We ran DFT-r2SCAN on a neutral vacant Ba site (Va_Ba) in barium lutetium oxide (Ba₂Lu₂O₅) (space group Ima2) (36-atom cell, from the pure elements) and found that its E_form is 8.11 eV.
We ran DFT-PBEsol on a Bi dopant on a Pt site (Bi_Pt) in intermetallic PtAg₃ (space group Pm3̄m) (1 in 8) and found that its DOS within ~0.4 eV of E_F is 0.287 states/eV per atom.
We ran DFT-r2SCAN on the (100) surface of Fe4Pt2Pd3 (space group C2/m) (8.0 Å film) and found that its ⟨d_NN⟩ is 2.559 Å, its separation of the film's two opposite outermost atomic planes is 6.859 Å and its shortest interatomic distance is 2.518 Å.
When a (001)-oriented surface of yttrium zinc silicide (Y₃Zn₂Si₄) (space group C2/m) (15.7 Å film) is calculated with DFT-PBEsol, the WF is 4.32 eV.
We ran DFT-HSE06 on intermetallic TaRh₃(0001) surface (space group P6₃/mmc) (11.0 Å film) and found that its DOS within ~0.2 eV of E_F is 0.981 states/eV per atom.
We ran MS-PBEl on a neutral Sb-on-P antisite defect (Sb_P) (next to 2 Al and 2 Ga) in Ga₃AlP₂Sb₂ (space group Pmm2) (32-atom cell) and found that its calculated largest energy gap near the Fermi level is 0.518 eV and its calculated electronic gap between occupied and empty levels is 0.518 eV.
We ran r2SCAN+rVV10 on TiNb2N3 (space group P-6m2) and found that its DOS within ~0.4 eV of E_F is 0.354 states/eV per atom.
When CaCu4Al7Pb (space group P1) (far pair) is calculated with SCAN+rVV10 (remark: doubtful: the cells may differ in a second way, such as a distortion that only some of them made, so their differences needn't come from the stated change), the DOS within ~0.4 eV of E_F is 0.276 states/eV per atom.